## bare Mo(110) versus amorphous SiO2 with 4.1 OH per nm², initial uptake of tricarbonyl(trimethylenemethane)ruthenium after the inhibitor 3-hexyne (100 Pa; a full layer wherever it stays), precursor at 10 Pa
transition-state theory on rev-vdW-DF2//r2SCAN+rVV10 (no better than guessing on published processes) results
remark: this method missed its lab check on sticking probabilities; first steps on ideal surfaces, not a film's selectivity; one patch of a glass that a learned potential made; the limits are for a further step that takes 1 s or no time; the reference surface relaxed to a lower form; the slab has a lower form; this approach missed its lab check on selectivity; uptake on Mo(110) is rough
lower bound on the uptake rate on Mo(110) relative to that on SiO2 at 250 °C, as log10: -13.3
lower bound on the uptake rate on Mo(110) relative to that on SiO2 at 350 °C, as log10: -11.4
upper limit of log10(R_Mo(110)/R_SiO2) for uptake at 250 °C: -11.0
upper limit of log10(R_Mo(110)/R_SiO2) for uptake at 350 °C: -7.3